Calculated properties

Within r2SCAN on HSE06 geometries, Pt on the Al site (Pt_Al) in wurtzite AlN (charge -1, spin 1, about Cs symmetry, nucleus: Al with 4 N at 1.82 to 1.90 Å, 3.04 Å from the atom with the most spin, mean of 2 alike) (remark: the isotropic part lacks core polarization) is found to have an isotropic hyperfine parameter a for ²⁷Al of 6.69 MHz and a ²⁷Al anisotropic hyperfine constant b (A∥ = a + 2b) of 0.55 MHz.
Within PBEsol on HSE06 geometries, the F–Hf complex (F_O–Hf_Al) in alpha-Al2O3 (R-3c) (charge -1, spin 1/2, about C1 symmetry, nucleus: Al with 5 O at 1.89 to 2.05 Å, 3.05 Å from the atom with the most spin) (remark: the isotropic part lacks core polarization) is found to have an isotropic hyperfine parameter a for ²⁷Al of -62.9 MHz and a ²⁷Al anisotropic hyperfine constant b (A∥ = a + 2b) of -1.68 MHz.